monoclinic Sn$_2$Pb$_2$STe$_2$Se in Pm; rVV10; electron effective mass m*: 0.20 m_0